Calculated properties

Task: estimate the rev-vdW-DF2 result for Zr substituting for Ta (next to 3 Mo and 11 Ta) in Ta6Mo (space group R-3m) (1 in 24) (remark: doubtful: it includes the strain energy of another functional's geometry).
Answer: substitution energy 0.43 eV